Calculations on MgBeTe2 (I-42d) with r2SCAN, without spin-orbit coupling, over all directions yield an electron band mass of 0.39 m₀.

With DFT (r2SCAN), we obtain for the (10-11) surface of TaRhGa (P-62m) a surface energy per unit area of 2.0 J m-2.

With DFT (r2SCAN), we obtain for Ca2HoTaO6 (P2_1/c) an elongation of the Wulff shape of 1.03, a flatness of the minimum-surface-energy crystal shape of 1.02, a surface area fraction of the dominant form on the equilibrium crystal shape of 22 %, a weighted surface energy of the Wulff shape of 1.32 J m-2, a formation energy E_f of 5 nm NPs of -3.357 eV per atom and a sphericity Ψ of the equilibrium particle shape of 0.94.

With DFT (PBEsol), we obtain for the (100) surface of LaSnO (P4/nmm) a surface energy per unit area of 0.8 J m-2.

With the study of adsorption in BEEF-vdW (on RPBE's structures), we obtain for the (001) facet of Sc4Si2N (I4/mmm) a Bayesian error estimate σ for the adsorption energy of oxygen (BEEF-vdW) of 0.53 eV.

With DFT (r2SCAN), we obtain for Pm3Ag2 (P4/mmm) a bulk elastic modulus of 52 GPa.

Calculations on La3Pt4Al4 (Immm) with DFT (r2SCAN) yield a bulk elastic modulus of 111 GPa.

With hybrid DFT (HSE06), we obtain for BiNb3O9 (P2_1/m) a calculated direct gap E_g^dir of 3.44 eV.

Calculations on the (0001) facet of TlLuTe2 (R-3m) with r2SCAN+rVV10 yield an ionization potential of 3.7 eV.

With r2SCAN+rVV10, we obtain for FeSbSe (P2_1/c) a heat of formation of -0.2 eV per atom.

With DFT (r2SCAN), we obtain for CeCuAsH (P4/nmm) a calculated density of 7.26 g cm⁻³, an E_coh of 4.14 eV per atom and a density of states at the Fermi level of 0.08 per eV per atom.

With RPBE, we obtain for the (210) facet of NbMnP (Pnma) an adsorption energy of atomic nitrogen at the GGA-RPBE level of -1.09 eV.

Calculations on Mo2PtAs (C2/m) with DFT (r2SCAN) yield a heat of formation of -0.1 eV per atom.

Calculations on the (100) surface of Ta5Ru6Rh (Immm) with DFT (PBEsol) yield a WF of 4.7 eV.

With DFT (r2SCAN), we obtain for La2NiGaSi2 (Pmm2) a bulk elastic modulus of 89 GPa.

Calculations on the (111) surface of Co3In2O8 (C2/m) with DFT (r2SCAN) yield a surface energy per unit area of 1.3 J m-2.